First-principles data

DFT-PBE run on In₂GaAlSb₄ (space group P3m1) finished: volume = 33.2 Å3/atom
DFT-PBEsol run on VMnZn₆ (space group P4/mmm) (remark: doubtful) finished: volume = 13.1 Å3/atom
DFT (LDA) run on β-Zr₂N₂S, +2.25% [11̄00]/[112̄0] shear strain finished: m_h* (harmonic average over directions) = 0.451 m₀, total energy per atom referenced to zero strain = 1.488 meV per atom, shearing stress (τ) = 1.510 GPa
DFT-PBE run on Y4CrCo2Ga16 (space group P4/mmm) finished: a = 6.066 Å, c-axis length = 11.15 Å
vdW-DF-cx run on SbB₃N₄ (space group Pmm2) finished: mean density of states in a window of roughly ±0.2 eV centred on E_F = 0.225 states/eV per atom
PET-OMAD-S (machine-learned potential) run on WMoS6 (space group P4/mmm) finished: second-order elastic constant C44 = 15.81 GPa, Poisson's ratio (Voigt–Reuss–Hill average) = 0.342, v_L (polycrystal) = 6.002 km s⁻¹, transverse wave speed c_T in a polycrystalline solid = 2.939 km s⁻¹, Θ_D (elastic) = 336.4 K
MS2 run on Ga₂CS (space group R3m), -1% strain applied along the [0001] axis finished: volume = 16.3 Å3/atom
DFT-PBE run on ReMn₃Ru₂Si₃ (space group Amm2) finished: magnetization M = 1.17 μ_B/atom
DFT-PBEsol run on CuSn₂ (space group I4/mmm), with the lattice vectors of AgSn₂ finished: nearest-neighbor distance averaged over all atoms = 2.877 Å, mean distance d_avg of the 12 nearest atoms from the Cu site = 2.992 Å
DFT-PBE run on Pd₃Ag₃Sn₂ (space group P4mm), P = 10 GPa finished: volume = 16.7 Å3/atom
DFT-PBE run on GaBP₂ (space group P3m1), uniaxial ε_[0001] = +2%, ε_⊥ = 0 finished: softest optical mode frequency at q = 0 (negative if unstable) = 125.5 1/cm
PBE+U run on LiMg6CrO8 (space group P4/mmm) finished: max. atomic spin moment m_s = 2.900 μB
PET-MAD-S 1.6 (machine-learned potential) run on multilayer Ti₃C₂ MXene finished: formation energy from the elements = -0.80 eV per atom
DFT-PBE run on cubic diamond (carbon) finished: calculated band gap = 4.26 eV; vs measured: band gap = 5.3 eV (diamond, 300 K)
DFT-PBEsol run on Ga₂Ru (space group P4/mmm) finished: mean density of states in a window of roughly ±0.2 eV centred on E_F = 0.357 states/eV per atom, mean Fermi speed = 8.603 10⁵ m/s
DFT-PBEsol run on barium hydride chloride (space group P6₃/mmc) (remark: without LO-TO splitting) finished: maximum zone-center phonon frequency (no LO-TO splitting) = 911 1/cm
MACE-MPA-0 (machine-learned potential) run on ZrTiSi₂ (space group Pmmm) finished: volume = 16.5 Å3/atom
DFT-PBEsol run on K₂TlGaBr₆ (space group Fm3̄m) finished: a = 11.12 Å, mass per unit volume = 4.017 g/cc, nearest-neighbor distance averaged over all atoms = 2.867 Å
SevenNet-l3i5 (machine-learned potential) run on Ge₂SSe (space group P4/mmm) finished: bulk modulus B = 57 GPa
DFT (LDA) run on TaPt₃S₂Se₆ (space group Pm), +2% biaxial strain parallel to (010) finished: mean density of states in a window of roughly ±0.4 eV centred on E_F = 0.256 states/eV per atom
PET-OMat-S (machine-learned potential) run on GaBSb₂ (space group P3m1) finished: formation energy from the elements = 0.30 eV per atom
rev-vdW-DF2 run on GeSb₂SeTe₃ (space group R3m) finished: volume = 29.9 Å3/atom
DFT-r2SCAN run on PtHgSeTe (space group P4/mmm) finished: volume = 22.4 Å3/atom
mBJ run on Ag₂GaAlO₄ (space group C2/m), P = 10 GPa finished: conduction-band effective mass = 0.39 m₀
Stillinger-Weber (force field) run on Zn₆S₅Te (space group P3m1) finished: softest optical mode frequency at q = 0 (negative if unstable) = 38.44 1/cm
r2SCAN+rVV10 run on YScAl₂N₄ (space group Pmm2), -4.5% strain applied along the [100] axis finished: calculated band gap = 1.07 eV
DFT-r2SCAN run on MnCr₄O₇ (space group Cc) finished: magnetization M = 0.00 μ_B/atom
PET-OMAD-S (machine-learned potential) run on Ta4Si3Ge (space group Pmmm) finished: softest optical mode frequency at q = 0 (negative if unstable) = -98.46 1/cm
DFT-r2SCAN run on ThTi2O6 (space group C2/m), +1% uniaxial strain along [001] finished: softest optical mode frequency at q = 0 (negative if unstable) = 113.4 1/cm
optB88-vdW run on WSTe (space group P-6m2), +1.2% uniaxial strain along [11-20] (remark: doubtful: it includes the strain energy of another functional's geometry) finished: total energy per atom referenced to zero strain = -4.967 meV per atom
Tersoff (force field) run on Ge₉Si (space group R3m), -0.5% biaxial strain parallel to (0001) finished: volume = 22.2 Å3/atom
r2SCAN+D4 run on AcCl3 (space group P63/m), on the lattice of AcBr3 finished: m_h* (harmonic average over directions) = 1.829 m₀